Simulation summary

Task: estimate the r2SCAN result for ScNb4Ge3(111) (I4/mcm).
Answer: surface energy 1.77 J/m2

Q: What does r2SCAN give for NaAlO2 (I-42d)?
A: The calculated band gap is 4.91 eV.